DFT results

DFT-PBEsol run on KPtIr2O6 (Cmmm, orthorhombic) finished: bulk modulus K = 203 GPa
DFT-r2SCAN run on MgGeN2 (Pmc21) finished: bulk modulus K = 162 GPa
DFT-r2SCAN run on Li6Mg2Ta5Sb5O30 (P1, triclinic) finished: bulk modulus K = 145 GPa
DFT-r2SCAN run on Zn3TeO6 (Ia-3, cubic) finished: bulk modulus K = 158 GPa
DFT-r2SCAN run on ordered Ge0.5Si0.5O2 (C222_1, orthorhombic) finished: bulk modulus K = 19 GPa
DFT-r2SCAN run on YIn6HfO12 (R-3, rhombohedral) finished: bulk modulus K = 159 GPa
r²SCAN+U run on V2Mo3O14 (Pmn2_1, orthorhombic) finished: bulk modulus K = 90 GPa
DFT-r2SCAN run on Se2S (P2_1/c, monoclinic) finished: bulk modulus K = 12 GPa